Within vdW-DF2, the (010) surface of C54 TiGe2 (Fddd) (6.4 Å film) is found to have an electron work function of 4.60 eV.